Calculated properties

PbVO$_2$(SeO$_3$)F [Pbca] was studied in B3LYP, where its formation energy per atom equals -1.83 eV per atom.

rhombohedral bismuth triselenide was studied in r2SCAN+D4, where its formation energy per atom equals -0.44 eV per atom. Measurements on Bi2Se3 (R-3m) find a formation enthalpy of -33.9 kcal/mol (298 K, vapour pressure).

Within PBEsol, NaV$_2$O$_4$ [C2/c] is found to have a formation energy per atom of -2.32 eV per atom.

Within rev-vdW-DF2, Pd$_2$HfIn [Fm$\bar{3}$m] is found to have a formation energy per atom of -0.69 eV per atom.